Computed values

1. wolframite-type scandium tantalate: PBEsol shortest interatomic distance involving Ta 1.897 Å